At the optB86b-vdW level, the GaSe/In2Te3 heterobilayer with polar α-In2Se3-type In2Te3 (2×2 on √3×√3R30° supercell, mismatch taken by the polar layer, difference toward-GaSe minus away-from-GaSe dipole) (remark: not checked against measurements; sensitive to the choice of valence shells) shows an area-normalized energy change of 0.61 meV/Å^2.